Calculated properties

- BaZrGe2 [Pmn21], -2% uniaxial strain along [010]: DFT-LDA lattice constant a 3.910 Å, lattice constant b 8.492 Å, lattice constant c 5.522 Å, density 6.771 g/cm³, mean distance to the nearest neighbour 2.767 Å, shortest distance from Ge to its first shell of neighbours 2.604 Å
- monoclinic Al₂CdSe₂Te₂ [C2], (001) in-plane biaxial strain of +1.5%: GGA-PBEsol lattice constant a 8.427 Å, lattice constant b 11.32 Å, lattice constant c 5.937 Å, density 4.719 g/cm³, mean distance to the nearest neighbour 2.522 Å, shortest distance from Al to its first shell of neighbours 2.423 Å